Calculated properties

formula	space group	case	theory	remark	result
electron-induced dipolar dissociation of gaseous CFCl2Br into Cl⁻ and CFClBr⁺	-	-	ωB97M-V//ωB97X-D3(BJ)	not checked against measurements	0 K thermochemical limit for the reaction 7.65 eV
gaseous TeO3	-	name: tellurium trioxide	ωB97M-V//ωB97X-D3(BJ)	-	O 2p character of the vertically ionized orbital 97 %; r_rms of the orbital vacated on vertical ionisation 1.2 Å
low-density a-InGaZnO4 model with ρ = 5.53 g·cm⁻³	-	O atom (of a hydroxyl; neighbours Ga at 2.09 Å (which has 5 O), In at 2.32 Å (5 O), In at 2.49 Å (6 O); H at 0.982 Å; 0.98 Å from the defect) at interstitial H (charge -1; as a hydroxyl; nearest metals Ga at 2.6 Å, Ga at 2.7 Å, Zn at 2.8 Å, In at 2.9 Å and In at 3.0 Å)	r2SCAN meta-GGA	not checked against measurements; a learned potential made the glass; metals trap two of the electrons, and in HSE06 such forms are almost never as stable as charge +1; includes a lasting rearrangement of the glass; without the cell's charged background, about 0.2 eV higher per unit of positive charge; with the core hole its sign may differ	O 1s binding energy shift in the initial-state approximation, relative to the O mean in the pristine film -0.40 eV; initial-state O 1s core-level shift (CLS) from the same atom's binding energy in the pristine structure 0.68 eV
rutile GeO2	P4_2/mnm	C on the Ge site (C_Ge), Δμi = 0 for all elements, relative to the elemental phases	HSE06 hybrid DFT	not checked against measurements	defect formation energy with EF halfway between the VBM and CBM 5.31 eV; favored charge state for the Fermi level at the gap center 0.00 e; ΔEf(q = +1) with the Fermi energy at the VBM 4.59 eV; ΔEf(q = 0) with the Fermi energy at the VBM 5.31 eV
RuY3	Pnma	r²SCAN meta-GGA geometry, axes labelled b, a, c from longest to shortest	LAK + Boltzmann transport with a constant relaxation time	the same calculation in r2SCAN missed its lab check on Hall coefficients for a constant mean free path	initial slope dρ_H/dB of the ordinary Hall resistivity for B ∥ a at 295 K (negative if electron-like) -4.22 ×10⁻¹⁰ m³/C; normal Hall coefficient at 295 K (low field along b, negative for n-type conduction) -7.61 ×10⁻¹⁰ m³/C; weak-field ordinary Hall constant at 295 K for a c-axis field (positive if hole-like) 3.88 ×10⁻¹⁰ m³/C; 295 K ordinary Hall coeff. (low field, avg. over directions, − for electrons, + for holes) -2.65 ×10⁻¹⁰ m³/C
regular Ge-O bond near the interface of GeO2 on Ge(001)	-	1.4 Å into the amorphous GeO2 from interface 1, total charge 0, reaction: Ge-O + HF → Ge-F + H-O	r2SCAN meta-GGA	one path at one site in one model; may include a change elsewhere in the stack; the bonds that change differ from those named; the reactants have a lower arrangement; not checked against measurements	ΔE_rxn -0.10 eV
amorphous SiN:H network in which H makes up 20% of the atoms (Si44N62H26 cell)	-	reaction Si-H + HBr → Si-Br + H2 of one molecule with one Si-H bond, single representative site, d(Si–H) = 1.47 Å, attacked Si coordination: 1 H + 3 N, leaving H coordination: 1 Si	r2SCAN+rVV10	the glass is a bond-switching model; the highest of 2 saddles	calculated Eg(Γ) at the transition state 2.72 eV
second transition state in the aqueous cleavage of the Si-N bond of Si(NH2)2F-NHSiH3 (a cluster model of silicon nitride) by acetic acid	-	3 further explicit waters, etchant at 1 mol/L, associative path; at this point: H transfer	ωB97M-V/SMD//B3LYP-D4	-	Si–N(leaving group) Wiberg bond index 0.76; IAO charge on the central Si atom 1.81 e; q_IAO(leaving N) -1.18 e
wurtzite AlN in which Hf replaces 8.33% of the cations and C replaces 8.33% of the anions	-	zero stress, one Al44Hf4C4N44 SQS supercell, coherent switching path through the planar layered-hexagonal structure	HSE06 on r2SCAN+rVV10 geometries	not checked against measurements	transition-state energy for polarization switching, relative to the initial polar state 190.5 meV per formula unit
first transition state in the aqueous cleavage of the Si-N bond of Si(NHSiH3)3-NH2 (a cluster model of silicon nitride) by HF with HCl	-	3 further explicit waters, etchant at 1 mol/L, its parts already together, associative path; at this point: Si-F forms and H transfer	B3LYP-D4/C-PCM	-	d(Si–N) for the bond to the leaving group 1.878 Å; magnitude of the imaginary vibrational frequency 106 cm^-1; Si···F distance for the bond being formed 2.427 Å; forming bond–leaving group bond angle 172 °
gaseous IrHCl⁺	-	triplet, cation of: chlorohydridoiridium	B2GP-PLYP-D3(BJ)//ωB97X-D3(BJ)	the singlet is spin-contaminated, so the true gap is probably about twice this	ΔE(triplet → singlet) excluding zero-point energy 0.25 eV
2×1-reconstructed Si(100) with each dimer atom terminated by one H	-	reaction Si-H* + HfCp(NMe2)3 → Si-Hf(C5H5)(NMe2)2* + HNMe2 (ligand exchange on a hydrogen-ended surface), lateral cell area of 1.18 nm²	RPBE//r2SCAN+rVV10	not checked against measurements	adsorption energy before reaction (negative if bound) 0.52 eV; energy of the separated products relative to the separated reactants 0.79 eV; reaction energy for the lowest-energy site found, between separated reactants and separated products 0.70 eV; product-complex energy relative to the separated reactants (products adsorbed, not yet desorbed) 1.46 eV; desorption energy of the gaseous product -0.67 eV
amorphous In-Ga-Zn oxide (In:Ga:Zn = 4:2:3)	-	O atom (bonded to 1 In, 1 Ga and 2 Zn; 3.30 Å from the defect) at an O vacancy (charge 0; the missing O was bonded to 3 In and 1 Zn; nearest metals In at 1.8 Å, Zn at 1.8 Å, In at 2.5 Å, In at 3.1 Å and Zn at 3.6 Å)	LAK on r2SCAN geometries	such values missed their lab check; a learned potential made the glass	¹⁷O QCC (C_Q) -2.13 MHz
pristine Ru(0001)	-	reaction HfCl4 → HfCl3* + Cl* at a full inhibitor layer of ethanol (bound by EtOH → C2H5O* + ½ H2; 5.7 per nm²), slab cell with a surface area of 1.57 nm²	optB88-vdW//r2SCAN+rVV10	not checked against measurements; the inhibitors move aside, over an unknown barrier	reaction energy from the separated reactants to the adsorbed products -1.98 eV
the gas-phase ligand exchange MoCl5 + Si2H6 → MoHCl4 + SiH3SiH2Cl	-	-	PW6B95-D3(BJ)//ωB97X-D3(BJ)	not checked against measurements	ΔrH(298 K) -24.5 kJ mol⁻¹
NH2/H-terminated AlN(10-10) (one NH2 on each surface Al, one H on each surface N)	-	band of the symmetric Si-C stretch of CH3 bonded to Si (mixed with the wag of NH2 bonded to Al; one mode per cell) at the reacting site after the step N-H* + SiMe3(NMe2) → N-SiMe3* + HNMe2, A_cell = 0.9 nm²	r2SCAN+rVV10	the product may have lower forms; less sure, as it couples to atoms that were held	proportion of the band due to the named motion 21 %